{"compound": "NbTaC2", "space_group": "P4/mmm", "method": "GGA-PBE", "lowest optical phonon at the zone centre (negative if imaginary) [cm⁻¹]": 176.8}
{"compound": "tin zinc oxide (SnZn3O4)", "space_group": "C2/m", "method": "r2SCAN meta-GGA", "lowest optical phonon at the zone centre (negative if imaginary) [cm⁻¹]": -136.9}
{"compound": "titanium bismuth ruthenium oxide (TiBiRu2O6)", "space_group": "R3", "method": "GGA-PBE", "density [g/cm³]": 7.692, "mean distance to the nearest neighbour [Å]": 2.028, "lattice constant a [Å]": 5.215, "lattice constant c [Å]": 15.26, "mean distance from the Ru site to its 6 nearest neighbours [Å]": 2.111}
{"compound": "ZrTi3Si2Ge2", "space_group": "Pm", "system": "+1.6% biaxial strain in the (010) plane", "method": "r2SCAN meta-GGA", "density of states within about 0.2 eV of the Fermi level [states/eV per atom]": 0.411, "energy relative to the unstrained cell [meV/atom]": 6.592, "mean in-plane stress, positive in tension [GPa]": 4.048}